DFT results

| Crystal | Symmetry | Case | Method | Remark | Result |
|---|---|---|---|---|---|
| tin sesquiselenide | R-3m, no. 166 | neutral tin self-interstitial (Sn_i), 35-atom host supercell | HSE06+D3(BJ) | - | density of electronic states g(E) within roughly 0.4 eV on either side of the Fermi level 0.381 states/eV per atom |
| In3 Te4 Y1 | R-3m, no. 166 | - | TM | - | density of electronic states g(E) within roughly 0.4 eV on either side of the Fermi level 0.307 states/eV per atom |
| Co1 Rb2 S2 | Ibam, no. 72 | phosphorus on the sulfur site (P_S), doped with 12.5% phosphorus | PBEsol | not the ground state; doubtful | density of electronic states g(E) within roughly 0.4 eV on either side of the Fermi level 0.596 states/eV per atom; spin polarization around the Fermi energy -40.44 %; total spin magnetic moment of the cell 7 μB; maximum local spin moment 2.067 μB |
| Ge1 Nb1 Sc1 | I4/mmm, no. 139 | neutral missing scandium atom (V_Sc), 30-atom host supercell | PBEsol | - | density of electronic states g(E) within roughly 0.4 eV on either side of the Fermi level 0.808 states/eV per atom |
| As3 Nb5 P3 Ta1 | Imm2, no. 44 | neutral missing niobium atom (V_Nb) (site 2 of 5), 48-atom host supercell | PBEsol | - | density of electronic states g(E) within roughly 0.4 eV on either side of the Fermi level 0.396 states/eV per atom |
| LaIr2Al3 | Cmcm | neutral Al-on-La antisite, 24-atom cell | OFR2 | - | density of electronic states g(E) within roughly 0.4 eV on either side of the Fermi level 0.443 states/eV per atom |
| N4 Ta2 Ti1 W1 | P3m1, no. 156 | antimony on the tantalum site (Sb_Ta) (site 2 of 2), doped with 12.5% antimony | optB88-vdW | - | density of electronic states g(E) within roughly 0.4 eV on either side of the Fermi level 0.232 states/eV per atom |
| ZrTi2Pt9 | P-3m1 | - | PBEsol | - | density of electronic states g(E) within roughly 0.4 eV on either side of the Fermi level 0.600 states/eV per atom; mixing energy relative to TiPt3 and ZrPt3 in the Pm-3m structure 9.883 meV atom⁻¹ |
| V6Cr5Al | C2/m | Ti substituting for V (next to 1 Al, 7 Cr and 6 V), 1 in 12 | r2SCAN+rVV10 | - | density of electronic states g(E) within roughly 0.4 eV on either side of the Fermi level 0.935 states/eV per atom |
| rock-salt indium nitride | - | iron on the indium site (Fe_In), substitution level 1/16 | PBEsol | doubtful: the moment doesn't fit the electron count, so bands are partly filled on this k-mesh | density of electronic states g(E) within roughly 0.4 eV on either side of the Fermi level 0.171 states/eV per atom; spin polarization around the Fermi energy -39.42 %; total spin magnetic moment of the cell 4.888 μB; maximum local spin moment 3.739 μB |
| Co1 Cu1 Ni2 | P4/mmm, no. 123 | gold on the copper site (Au_Cu), substitution level 1/8 | r2SCAN | - | density of electronic states g(E) within roughly 0.4 eV on either side of the Fermi level 0.815 states/eV per atom; spin polarization around the Fermi energy -64.59 %; total spin magnetic moment of the cell 24.93 μB; maximum local spin moment 2.025 μB |
| Cu2 Zn1 Zr2 | P4/mbm, no. 127 | indium on the zinc site (In_Zn), substitution level 1/6 | PBEsol | - | density of electronic states g(E) within roughly 0.4 eV on either side of the Fermi level 0.869 states/eV per atom |
| cubic titanium trialuminide | - | indium on the aluminum site (In_Al), substitution level 1/24 | r2SCAN+SOC | - | density of electronic states g(E) within roughly 0.4 eV on either side of the Fermi level 0.521 states/eV per atom |
| Nb3 Te4 | P63/m, no. 176 | - | PBEsol | - | density of electronic states g(E) within roughly 0.4 eV on either side of the Fermi level 0.433 states/eV per atom |
| Hf1 Pd3 | Pm-3m, no. 221 | neutral palladium on the hafnium site (Pd_Hf), 32-atom host supercell | MS-PBEl | doubtful | density of electronic states g(E) within roughly 0.4 eV on either side of the Fermi level 0.412 states/eV per atom |
| Cr7Se8 | C2/m | - | LDA | - | density of electronic states g(E) within roughly 0.4 eV on either side of the Fermi level 0.609 states/eV per atom; spin polarization around the Fermi energy 6.69 %; maximum local spin moment 3.248 μB |